Computed values

Task: estimate the BEEF-vdW on rev-vdW-DF2 geometries result for an ordered monolayer of the sulfonic acid C6H6O3S (R-SO3H → RSO3* + ½ H2, R = phenyl) on bare Co(0001) surface (2-molecule cell, 3.81 molecules/nm²) (remark: not checked against measurements; uncertain by about 0.2 μB).
Answer: coating-induced spin moment change of the ferromagnetic slab 0.0 μB per molecule